At the LDA on r2SCAN+rVV10 geometries level, (001)-oriented polar orthorhombic HfO2 (space group Pca2_1) between short-circuited titanium-terminated TiN(111) electrodes (8 cation planes thick, rock-salt TiN strained to fit the film, abrupt single-domain model, polarization counted from cubic fluorite, with 1 O added for each outermost cation at its top interface, polarized away from the top interface) (remark: not checked against measurements; includes any change in the interface's reconstruction) shows an energy change from the stoichiometric interface (relative to O2 at 0 K, uncorrected) of -5.29 eV per O added.

At the RPBE on r2SCAN+rVV10 geometries level, (001)-oriented polar orthorhombic ZrO2 (space group Pca2_1) between short-circuited titanium-terminated TiN(111) electrodes (8 cation planes thick, rock-salt TiN strained to fit the film, abrupt single-domain model, polarization counted from cubic fluorite, with 1/2 O added for each outermost cation at its top interface, polarized away from the top interface) (remark: not checked against measurements; includes any change in the interface's reconstruction) shows an energy change from the stoichiometric interface (relative to O2 at 0 K, uncorrected) of -4.79 eV per O added.

According to spin-polarized r2SCAN+rVV10 on geometries relaxed without spin, (001)-oriented polar orthorhombic Hf0.5Zr0.5O2 (space group Pca2_1) between short-circuited oxygen-terminated RuO2(100) electrodes (8 cation planes thick, ordered alloy, rutile RuO2 strained to fit the film, abrupt single-domain model, polarization counted from cubic fluorite, with 1 O added for each outermost cation at its top interface, polarized away from the top interface) (remark: not checked against measurements; an energy is sensitive to spin; the reference film became distorted at an interface; includes any change in the interface's reconstruction) has an energy change from the stoichiometric interface (relative to O2 at 0 K, uncorrected) of 0.62 eV per O added.

According to LDA on r2SCAN+rVV10 geometries, a polar orthorhombic Hf0.5Zr0.5O2(111) thin film (space group Pca2_1) with platinum (111) top and bottom electrodes shorted together (6 cation planes thick, ordered alloy, fcc Pt strained to fit the film, abrupt single-domain model, polarization counted from cubic fluorite, with 1/2 O added for each outermost cation at its top interface, polarized away from the top interface) (remark: not checked against measurements; an electrode reconstructed; an electrode reconstructed in the reference capacitor; includes any change in the interface's reconstruction) has an energy change from the stoichiometric interface (relative to O2 at 0 K, uncorrected) of -1.11 eV per O added.

According to r2SCAN+rVV10, a polar orthorhombic Hf0.5Zr0.5O2(111) thin film (space group Pca2_1) with rhodium (111) top and bottom electrodes shorted together (6 cation planes thick, ordered alloy, fcc Rh strained to fit the film, abrupt single-domain model, polarization counted from cubic fluorite, with 1/2 O added for each outermost cation at its top interface, polarized away from the top interface) (remark: not checked against measurements; includes any change in the interface's reconstruction) has an energy change from the stoichiometric interface (relative to O2 at 0 K, uncorrected) of -1.88 eV per O added.

According to r2SCAN+rVV10, a zero-bias MIM junction of FE ZrO2(111) (Pca2_1) with Ru(0001) on both sides (6 cation planes thick, hcp Ru strained to fit the film, abrupt single-domain model, polarization counted from cubic fluorite, with 1 O added for each outermost cation at its top interface, polarized away from the top interface) (remark: not checked against measurements; includes any change in the interface's reconstruction) has an energy change from the stoichiometric interface (relative to O2 at 0 K, uncorrected) of -2.35 eV per O added.